DFT results

Ga1 Li1 Nb1 Rh1 (F-43m) by r²SCAN0 → theoretical direct gap E<sub>g</sub>,dir 2.332 eV
BePb3Te3S (R3m) by PET-OMAD-S (machine-learned potential) → bulk modulus B 31 GPa
Fe2 Si2 Th1 (I4/mmm), -1.2% axial strain in the [100] direction by DFT-LDA → theoretical band gap E<sub>g</sub> 0.0 eV
Cr3 O8 Zn3 (R-3m), 120° spin configuration by DFT (PBEsol) → ⟨d<sub>NN</sub>⟩ 1.963 Å